At the r2SCAN+U level, Ti2NbO5 (Pca2_1, No. 29) (remark: the magnetic order is undecided) shows a largest atomic moment of 0.64 μB, a magnetisation of 0.13 T and a lead of parallel spins over the best other order of 0.4 meV per magnetic atom.
At the r2SCAN+rVV10 level, SnIrO4 (Cmmm, No. 65) shows a largest atomic moment of 0.42 μB, a magnetisation of 0.00 T, a size of the spin polarisation at Fermi level of 0.00 % and a lead of parallel spins over the best other order of -7 meV per magnetic atom.
At the r2SCAN+U level, Na3CoO(CO3)2 (P-1, No. 2) shows a shear modulus of 24 GPa and a Young's modulus of 59 GPa.
According to DFT-r2SCAN, YIrO4 (Pca21) has a net magnetic moment of 0.0 μB/atom.
According to r2SCAN+rVV10, tritin tetraoxide (P4_2/mbc, No. 135) has a net magnetic moment of 0.0 μB/atom.
At the r2SCAN+rVV10 level, HfCO4 (I4_1/amd, No. 141) shows a formation energy of -2.5 eV/atom.
According to DFT-r2SCAN, Ga2N (R-3m, No. 166) has a net magnetic moment of 0.0 μB/atom.
According to r2SCAN+U, Gd2Ni2O5 (P-1, No. 2) has a formation energy of -2.6 eV/atom.
According to DFT-r2SCAN, Cs3TmSb2 (Ibam) (remark: 4f moments left out) has a net magnetic moment of 0.0 μB/atom.
According to AFQMC on cohesion (with the RPA's size correction), trizirconium tetranitride (C2/m, No. 12) has a cohesive energy by AFQMC of 7.19 eV per atom and a share of the cohesive energy that comes from correlation of 40 %.
At the r2SCAN+U level, La3Mn2Os3O14 (C2, No. 5) shows a shear modulus of 79 GPa and a Young's modulus of 204 GPa.
At the HSE06+D3 level, MnSb2Se5 (P2_1/m, No. 11) shows a density of 5.75 g/cm³.